Computed values

Formula & Case & Functional & Remark & O 1s XPS binding energy shift (initial-state approximation) referenced to the mean of all O sites in the defect-free film [eV] \\
\hline
low-density amorphous InGaZnO$_4$ (5.53 g/cm³) & O atom (neighbours Ga at 1.82 Å (which has 4 O), Zn at 1.96 Å (4 O), In at 2.05 Å (5 O)), defect-free, quenched sample 2 & r²SCAN & not checked against measurements; a learned potential made the glass & 0.17 \\